{"compound": "hexagonal NaBeBi", "space_group": "P63/mmc, hexagonal", "method": "HSE06", "minimum optical phonon frequency ω_min at the Γ point (imaginary modes negative) [1/cm]": 36.58}
{"compound": "orthorhombic InAl2PAs2", "space_group": "Imm2, orthorhombic", "method": "TPSSh", "calculated smallest direct gap [eV]": 2.322}
{"compound": "TiCu2Al", "space_group": "Fm-3m", "system": "+1.5% uniaxial strain along [110]", "method": "HISS", "calculated band-gap energy [eV]": 0.00}
{"compound": "orthorhombic B4PAsSb2", "space_group": "Pmm2, orthorhombic", "method": "LAK", "calculated band-gap energy [eV]": 0.63}
{"compound": "cubic niobium iron antimonide", "space_group": "F-43m, cubic", "system": "(001) in-plane biaxial strain of -3%", "method": "PET-MAD-S 1.6 (machine-learned potential)", "E_strained − E_unstrained [meV atom⁻¹]": 37.34, "half-trace of the in-plane stress tensor (compression negative) [GPa]": -12.04}
{"compound": "orthorhombic Co2TaAl3", "space_group": "Cmmm, orthorhombic", "method": "r2SCAN", "atomic volume [Å^3/atom]": 13.4}
{"compound": "triclinic Tl3Ga3SeS2Te3", "space_group": "P1, triclinic", "system": "P = 3 GPa", "method": "HSE06+D3(BJ)", "calculated band-gap energy [eV]": 0.00}
{"compound": "orthorhombic CdZnHg2STe3", "space_group": "Amm2, orthorhombic", "method": "HSE06", "calculated band-gap energy [eV]": 0.67}
{"compound": "rhombohedral CsRbHCl", "space_group": "R3m, rhombohedral", "system": "(0001) in-plane biaxial strain of +0.8%", "method": "LC-ωPBE", "remark": "without LO-TO splitting", "highest optical phonon frequency at Γ [1/cm]": 550}
{"compound": "tetragonal CaZr2Ag2", "space_group": "I4/mmm, tetragonal", "method": "PBEsol", "minimum optical phonon frequency ω_min at the Γ point (imaginary modes negative) [1/cm]": -55.84}
{"compound": "orthorhombic Ta2TiAl9", "space_group": "Fmmm, orthorhombic", "method": "optB88-vdW", "formation energy [eV/atom]": -0.36}
{"compound": "AuAs", "space_group": "P-3m1", "method": "SCAN", "remark": "doubtful", "mean Fermi velocity ⟨vF⟩ [10⁵ m/s]": 8.412}